Calculated properties

We ran DFT (r2SCAN) on BiZrSc (No. 139) (-4.5% (110) biaxial strain, out-of-plane dimension fixed) and found that its mean nearest-neighbor separation is 2.864 Å, its minimum first-shell distance around Bi is 2.864 Å and its longest Bi bond length in the first coordination shell is 3.056 Å.
When Sc4Se3Te3 (R-3m) (+1.5% biaxial strain in the (0001) plane, other dimensions held) is calculated with HSE06+D3, the mean nearest-neighbor separation is 2.773 Å, the minimum first-shell distance around Sc is 2.627 Å and the longest Sc bond length in the first coordination shell is 2.890 Å.
When CeFeGe2 (Cmcm) (on the lattice of CeFeSi2) is calculated with DFT (r2SCAN), the mean nearest-neighbor separation is 2.461 Å and the average distance from the Ge site to its first coordination shell is 2.360 Å.
When SnO (No. 31) (strained +6.75% in shear between [100] and [001]) is calculated with r2SCAN+D3(BJ), the mean nearest-neighbor separation is 2.123 Å, the minimum first-shell distance around O is 2.123 Å and the longest O bond length in the first coordination shell is 2.144 Å.
When H-type La2Si2O7 (P-1) (+1.6% uniaxial strain along [010], other dimensions held) is calculated with DFT (r2SCAN), the mean nearest-neighbor separation is 1.767 Å, the minimum first-shell distance around O is 1.601 Å and the longest O bond length in the first coordination shell is 1.673 Å.
When AgY5Se8 (No. 82) (strained +3.38% in shear between [001] and [100]) is calculated with DFT (r2SCAN), the mean nearest-neighbor separation is 2.844 Å, the minimum first-shell distance around Y is 2.840 Å and the longest Y bond length in the first coordination shell is 3.305 Å.
When ordered NbWS3.5Se0.5 (No. 156) (strained +1.8% in shear between [1-100] and [0001]) is calculated with r2SCAN+D3(BJ), the mean nearest-neighbor separation is 2.446 Å, the minimum first-shell distance around Se is 2.571 Å and the longest Se bond length in the first coordination shell is 2.573 Å.
We ran DFT (r2SCAN) on Al2Ga5P4Sb3 (No. 160) (+2.4% (10-10) biaxial strain, out-of-plane dimension fixed) and found that its mean nearest-neighbor separation is 2.469 Å, its minimum first-shell distance around Sb is 2.601 Å and its longest Sb bond length in the first coordination shell is 2.719 Å.